DFT-r2SCAN gives La4PTe2Se in P2/m (in the La4PTe2S lattice) a mean distance to the nearest neighbour of 3.032 Å and a mean distance from the Se site to its 6 nearest neighbours of 3.029 Å.